Simulation summary

Calculations on a kink in the [1-11]-oriented step on the (110) surface of W (Im-3m) (calculated on vicinal (15 10 -3) with 8.8 Å wide terraces and a kink–kink distance of 10.0 Å, no reconstruction) with PBEsol (remark: not checked against measurements; depends on the convention for the step's length, here its perpendicular projection) yield a kink energy of one of the two inequivalent kinks of 605 meV.